formula  system  method  remark  result
amorphous InGaZnO$_{4}$ quenched at 3 K/ps  In atom (bonded to 5 O; to 4 O without the defect; 3.44 Å from the defect) at an O vacancy (charge +2; the missing O was bonded to 2 Ga and 2 Zn; nearest metals Ga at 2.1 Å, Zn at 2.2 Å, Zn at 2.3 Å, Ga at 2.3 Å and In at 3.4 Å)  r2SCAN  not checked against measurements; a learned potential made the glass; without the cell's charged background, about 0.2 eV higher per unit of positive charge; with the core hole its sign may differ  initial-state In 1s binding-energy shift (relative to its element's mean in the defect-free film) 0.06 eV; initial-state In 1s binding-energy shift (relative to the same atom without the defect) -0.11 eV
a-SiO$_{2}$ (4.1 OH/nm²)  reaction O-H* + Ru(PhEt)(Et-chd) → O-Ru(PhEt)(Et-chd·H)* (Ru(PhEt)(Et-chd) = (1-ethyl-1,4-cyclohexadiene)(ethylbenzene)ruthenium) at a full inhibitor layer of (dimethylamino)trimethylsilane (bound by SiMe3(NMe2) + H* → SiC3H9* + C2H7N; 2.8 per nm²), cell footprint 1.45 nm², gas pressure set to 10 Pa  transition-state theory on HSE06-D3(BJ)//r²SCAN+rVV10  not checked against measurements; a higher saddle may lie on the way; a spectator ligand has slipped on or left its metal; an unconfirmed saddle; crowded by its periodic images; one patch of a glass that a learned potential made; the slab has a lower form; with estimated vibrations  Arrhenius activation energy of the reaction from the adsorbed state (250 °C) 3.87 eV; log10 of the rate constant of the reaction from the adsorbed state in s⁻¹ (250 °C) -24.3; log10 of the forward rate per site in s⁻¹, ignoring the reverse reaction (250 °C) -33.5
amorphous HfO2 with 6.7 OH per nm²  reaction O-H* + MoO2Br2 → O-MoO2Br* + HBr, 1.19 nm² cell, gas at 10 Pa  transition-state theory on rev-vdW-DF2//r²SCAN+rVV10  this method missed its lab check on sticking probabilities; one patch of a glass that a learned potential made; with estimated vibrations  Arrhenius activation energy of the reaction from the adsorbed state (250 °C) 0.77 eV; log10 of the rate constant of the reaction from the adsorbed state in s⁻¹ (250 °C) 5.7; log10 of the reverse rate constant in s⁻¹ (250 °C) 8.8; log10 of the reaction probability per collision (250 °C) 0.0